DFT results

1. ZrTaAu (P4/nmm): PET-OMAD-S (machine-learned potential) highest Γ-point phonon frequency of the simulation cell 197.2 cm-1
2. C40 TaSi2, at 10 GPa: SevenNet-0 (machine-learned potential) lowest zone-center optical phonon frequency (negative if imaginary) 88.47 cm-1
3. In3Ga3P5As (P3m1): PET-OMat-S (machine-learned potential) bulk modulus 62 GPa
4. SrPtNi (Imma): HISS volume per atom 18.2 Å^3/atom
5. In5AlN3P3 (P3m1): PET-OMat-S (machine-learned potential) volume per atom 20.0 Å^3/atom
6. Ta4Ni5Ir3 (C2/m): DFT-HSE06 theoretical band gap 0.00 eV
7. ZnY2ScC (P4/mmm): DFT-r2SCAN density 4.634 g/cc, average nearest-neighbor distance 2.532 Å, a 4.936 Å, unit cell dimension c 4.415 Å, ⟨dNN⟩ (Zn site, 12-fold coordination) 3.371 Å
8. LaFBr2 (P63/mmc), [11-20] axis strained uniaxially by -1.5%: PET-MAD-S 1.6+D3(BJ) (machine-learned potential) (remark: without LO-TO splitting) maximum zone-center phonon frequency (no LO-TO splitting) 313 cm-1
9. P2Se (P21/m): mBEEF theoretical band gap 0.53 eV
10. cubic perovskite PbMoO3 (Pm-3m): DFT-r2SCAN volume per atom 12.7 Å^3/atom
11. Ca2Ti2SnSiO10 (C2), +0.75% biaxial strain parallel to (010): r2SCAN+D3(BJ) E_strain 0.880 meV per atom, mean biaxial stress (tension positive) 1.521 GPa
12. In4AlAs5 (I-4): MACE-MPA-0 (machine-learned potential) C44 33.87 GPa, Poisson's ratio (Voigt–Reuss–Hill average) 0.320, empirically estimated Vickers hardness 3.504 GPa, polycrystalline P-wave velocity 4.168 km/s, vt (polycrystal) 2.143 km/s, Debye temperature (elastic) 234.5 K
13. AgCu2SbTe4 (I-42m): PET-OMat-S (machine-learned potential) volume per atom 30.3 Å^3/atom
14. ZnIr2Sn2 (P-3m1): DFT-PBEsol lowest zone-center optical phonon frequency (negative if imaginary) 76.76 cm-1, ab-plane electron-phonon resistivity at 300 K 14.61 μΩ cm, phonon-induced electrical resistivity in the c direction at 300 K 32.22 μΩ cm, electron-phonon coupling parameter 0.464, electronic mean free path ℓ at 300 K 7.229 nm
15. GaAlB2N4 (R3m), -0.5% biaxial strain in the (0001) plane: PET-OMAD-S (machine-learned potential) volume per atom 8.3 Å^3/atom
16. Ga5PAsSb3 (R3m): DFT-PBEsol lowest zone-center optical phonon frequency (negative if imaginary) 34.78 cm-1
17. K3Au2I (P4/mmm): DFT-PBEsol Voigt–Reuss–Hill shear modulus 8.39 GPa, E_Hill 21.55 GPa, C11 30.03 GPa, C12 6.70 GPa, C13 12.46 GPa, C33 26.60 GPa
18. YScSb2 (R-3m): DFT-PBEsol bulk modulus 69 GPa
19. MgRuO4F (C2/m): PBEsol+SOC magnetic moment per atom 0.14 μB per atom
20. Ga2Al2AsSb3 (Cm): DD-r2SCANH theoretical band gap 1.14 eV
21. L1₁-ordered PtCu: BEEF-vdW density of states within about 0.2 eV of the Fermi energy 0.430 states/eV per atom, mean magnitude of the group velocity on the Fermi surface 7.428 10⁵ m/s, isotropically averaged Drude plasma energy 6.778 eV, unscreened plasma energy in the basal plane 7.546 eV, intraband plasma frequency ωp (E ∥ c) 4.891 eV, ρ × λ (directional average) 8.519 10⁻¹⁶ Ω m²
22. Sr3CaN4H2 (P1): BEEF-vdW volume per atom 17.8 Å^3/atom
23. In5As4Sb (I-4m2): DFT-r2SCAN (remark: without LO-TO splitting) maximum zone-center phonon frequency (no LO-TO splitting) 221 cm-1
24. CrAu2 (P63/mmc): DFT-PBEsol (remark: not the ground state; without LO-TO splitting) maximum zone-center phonon frequency (no LO-TO splitting) 236 cm-1